Simulation summary

C28H20Cl6FeN4 (P-1) was studied in r2SCAN+rVV10 shifted to the HSE06 gap, where its refractive index at 589 nm (at 44° from b) equals 1.69, its refractive index at 589 nm (nearly perpendicular to the bc plane) equals 1.88 and its refractive index at 589 nm (at 37° from c) equals 2.18.

TlLa2SbO7 (Imma) was studied in r2SCAN shifted to the HSE06 gap, where its refractive index at 589 nm (along a) equals 2.11, its refractive index at 589 nm (along b) equals 2.12 and its refractive index at 589 nm (along c) equals 2.11.